compound, symmetry, system, functional, result
Zr0.5Hf0.5Se3, #11, disordered solid solution, r2SCAN+rVV10, E_f -1.21 eV/atom
Zn2RuSc3 (1 0 0), #123, "outermost layer 3 Sc, subsurface RuZn2", DFT-r2SCAN, E_vac − E_F 3.24 eV